Simulation summary

Task: estimate the r2SCAN result for a Ca₂Co₁₂P₇(112̄0) slab (space group P6̄).
Answer: E_surf 1.89 J/m2

Task: estimate the HSE06 result for RbBa₄Sb₃O (space group I4/mcm).
Answer: calculated band gap E_g 1.56 eV

Q: What does r2SCAN give for a V₃PN(1 3 0) slab (space group Cmcm)?
A: The E_surf is 1.23 J/m2.

Task: estimate the r2SCAN+rVV10 result for CrO(PO4) (space group P4/n).
Answer: shear modulus G 47 GPa and elastic modulus (E) 110 GPa

Task: estimate the Boltzmann equation in r2SCAN+rVV10 result for Y₂CS (space group R3̄m).
Answer: fractional contribution of intermode tunnelling to κ_ph at T = 300 K from the phonon Boltzmann equation in r2SCAN 0.81 % and mean ratio of phonon line width to phonon frequency at 300 K (DFT-BTE, r2SCAN) 1.32 %

Q: What does r2SCAN+rVV10 give for GaGeI (space group Cmcm)?
A: The max. principal κ_L (300 K, BTE, r2SCAN) is 10.07 W/m-K.

Q: What does r2SCAN+rVV10 give for CaNi₃Zn₂ (space group Cmmm)?
A: The formation energy from the elements is -0.24 eV per atom.

Q: What does Boltzmann equation in r2SCAN, with Li's mass set to 63.5 give for LiAgGa2S4 (space group I-4) (temperature: 300, mass of: Li, mass: 63.5)?
A: The coherence fraction κ_C/(κ_P + κ_C) at 300 K from r2SCAN BTE calculations with one element's mass modified is 3.40 %, the Γ_4ph/Γ_total of heat-carrying phonons at 300 K (r2SCAN, BTE, mass of one element changed) is 19.9 %, the mean free path above which phonons carry half of the heat at 300 K (Boltzmann transport equation, r²SCAN, altered mass for one element) is 86.4 nm, the κ_ph,a (300 K, r2SCAN BTE, modified mass for one atomic species) is 3.10 W/m-K, the b-axis lattice thermal conductivity at 300 K (BTE, r2SCAN) with the atomic mass of one element changed is 3.10 W/m-K and the κ_ph ∥ c (300 K, phonon BTE, DFT-r2SCAN, modified mass for one element) is 2.82 W/m-K.

Task: estimate the r2SCAN result for A15 Nb₃Al (space group Pm3̄n).
Answer: charge-current spin polarization P_j (majority spin positive) 0.00 %, min. plasma freq. over all directions 4.36 eV, largest principal plasma frequency 4.36 eV, electron mean free path–resistivity product λρ_0 7.7 10⁻¹⁶ Ω m², product of bulk resistivity and mean free path along the most favourable axis 7.7 10⁻¹⁶ Ω m² and resistivity times electron mean free path along the axis where the product is largest 7.7 10⁻¹⁶ Ω m²

Task: estimate the r2SCAN result for Pb₂MgUO₆ (space group P2₁/c) (remark: with spin-orbit coupling).
Answer: energy relative to competing phases 41 meV/atom

Q: What does vdW-DF-cx give for LaSnBi (space group Cmcm)?
A: The average volume per atom is 30.1 Å³ per atom.

Q: What does r2SCAN give for Ti₃O₄ (space group I4/mmm)?
A: The calculated band gap E_g is 0.00 eV.